Simulation summary

At the DFT-r2SCAN level, Pt2 Y3 Zn1 (space group P4/mmm) shows a frequency of the lowest Γ-point optical mode (negative values denote imaginary frequencies) of 59.67 cm^-1.
At the AM05 level, VCu3 (space group Fm-3m) shows a frequency of the lowest Γ-point optical mode (negative values denote imaginary frequencies) of 183.5 cm^-1.